DFT results

With hybrid DFT (HSE06), we obtain for La2Cr4Si3GeC2 [I4mm] (remark: doubtful: it includes the strain energy of another functional's geometry) an enthalpy of mixing ΔH_mix from the P4/mmm end members LaCr₂Si₂C and LaCr₂Ge₂C of 2.472 meV per atom.